PET-MAD-S 1.6 (machine-learned potential) run on L12 TiAl₃ finished: bulk modulus B = 96 GPa; vs measured: TiAl3 (tI8, I4/mmm): bulk modulus = 105.6 GPa (polycrystal, average of single-crystal constants)
PET-MAD-S 1.6 (machine-learned potential) run on triclinic Ge₂BiSbTe₅ in P1, ordered, space group P1, 67% unlike pairs finished: bulk modulus B = 25 GPa
MEAM (force field) run on tetragonal CoAl₃ in P4/mmm finished: bulk modulus B = 114 GPa
PET-OMAD-S+D3(BJ) (machine-learned potential) run on trigonal ordered In₀.₇₅Ga₀.₂₅Se in P3m1 finished: bulk modulus B = 36 GPa
MACE-MPA-0 (machine-learned potential) run on rhombohedral Bi₂TeO₆ in R3̄ finished: bulk modulus B = 24 GPa
LDA run on face-centered cubic Pd finished: bulk modulus B = 227 GPa; vs measured: bulk modulus = 193.1 GPa (fcc, 298 K, derived from single-crystal elastic constants)
PET-OMat-S (machine-learned potential) run on CuInSn in P3m1 finished: bulk modulus B = 50 GPa
PET-OMAD-S (machine-learned potential) run on tetragonal NaLaSn₂O₆ in P4/mmm, under 12 GPa pressure finished: bulk modulus B = 207 GPa
PET-OMAD-S (machine-learned potential) run on hexagonal NbSiC₂ in P6₃mc finished: bulk modulus B = 194 GPa
MACE-MPA-0 (machine-learned potential) run on trigonal BAl₂N₃ in P3m1 finished: bulk modulus B = 218 GPa
PET-OMAD-S (machine-learned potential) run on Na3AuBr4 in I4/mmm finished: bulk modulus B = 24 GPa
LDA run on cubic Nb in Im3̄m finished: bulk modulus B = 195 GPa; vs measured: bulk modulus = 170.2 GPa (298 K, isothermal)